In2Zn5O8 in I-4m2; r²SCAN; mean atomic volume: 13 Å³ per atom